Simulation summary

Formula, Symmetry, Case, Theory, Remark, Substitution energy E_sub [eV]
PbSnSe2, P2/m, "P substituting for Se (site 4 of 4), 1 in 16", GGA-PBEsol, doubtful, 1.16
andalusite (Al2SiO5), -, "indium-for-aluminum substitution (In_Al) (6-fold site), 1 of 8 replaced", HSE, -, 4.56